formula; system; functional; remark; O K-edge XAS peak cross-section (1st of 2 peaks) [Mb]; cross section at the 2nd of 2 maxima in the O K-edge NEXAFS [Mb]
a-InGaZnO4 obtained at a quenching rate of 3 K ps⁻¹; "O atom (neighbours Ga at 1.83 Å (which has 5 O), Zn at 2.03 Å (4 O), In at 2.14 Å (6 O), In at 2.25 Å (5 O); 3.19 Å from the defect) at an O vacancy (charge 0; the missing O was bonded to 2 In and 1 Ga; nearest metals Ga at 1.6 Å, In at 1.8 Å, In at 2.4 Å, Ga at 3.3 Å and Zn at 3.4 Å), 1 eV broadening applied, energy calibrant: measured ZnO peak"; r2SCAN with half a core hole; "not checked against measurements; a learned potential made the glass"; 1.14; 0.94